First-principles data

| formula | space group | system | theory | remark | isotropic ⁷⁵As hyperfine coupling a [MHz] | axial ⁷⁵As hyperfine coupling b (A∥ = a + 2b) [MHz] |
|---|---|---|---|---|---|---|
| zinc-blende GaAs | F-43m | vacancy of As, charge 0, spin 1/2, about Cs symmetry, nucleus: As with 4 Ga at 2.44 to 2.48 Å, 2.48 Å from the atom with the most spin, mean of 2 alike | r2SCAN on HSE06 geometries | this charge is never the stable one; the isotropic part lacks core polarization; in a test radical the isotropic part was over 25% off the all-electron value | 126 | 17.6 |